Q: What does PBE0-D3(BJ) give for gaseous AsCl2(NHMe)?
A: The shortest As–Cl bond distance between the central atom and a ligand is 2.180 Å, the longest As–Cl coordination distance at the As center is 2.215 Å, the central-atom-to-ligand As-N distance is 1.802 Å, the central As atomic charge from intrinsic atomic orbitals is 0.86 e and the Bader charge of the central As atom is 1.43 e.